Simulation summary

PBEsol ΔSCF on r²SCAN geometries predicts that a Se_{Si} center in zinc blende SiGe (an ordered alloy, charge +2, atom: Si with 4 Ge at 2.39 to 2.41 Å, 4.0 Å from the defect) (remark: such values missed their lab check; one k-point can split like atoms by about 0.3 eV; the frozen core may make Si's shifts 10 to 20% too large) has a Si 2p BE shift vs. pristine crystal of 0.52 eV.